Calculated properties

| Formula | System | Theory | Remark | Result |
|---|---|---|---|---|
| OH-terminated amorphous SiO2 (4.1 OH nm⁻²) | reaction O-H* + SiH3(NiPr2) → O-SiH2(NiPr2)* + H2 (SiH3(NiPr2) = (diisopropylamino)silane), lateral cell area 1.45 nm², under 10 Pa of gas | transition-state theory on r2SCAN+rVV10 | this method missed its lab check on sticking probabilities; one patch of a glass that a learned potential made; the adsorbed and transition states count from slightly different forms of the surface; the slab has a lower form; with estimated vibrations | log10 of the prefactor of the reaction from the adsorbed state in s⁻¹ (250 °C) 12.5; log10 of the rate constant of the reaction from the adsorbed state in s⁻¹ (250 °C) -3.8 |
| InGaZnO4 (amorphous, low density, 5.24 g/cm³) | Ga atom (bonded to 3 O and 1 H; to 4 O without the defect; 1.84 Å from the defect) at an O vacancy holding one H (charge +1; as H on metal; the missing O was bonded to 2 Ga and 1 Zn; nearest metals Ga at 1.7 Å, Ga at 1.8 Å, Zn at 3.4 Å, Ga at 3.9 Å and In at 3.9 Å) | HSE06 on r2SCAN geometries | such values missed their lab check; a learned potential made the glass | quadrupole coupling C_Q of ⁷¹Ga 35.1 MHz |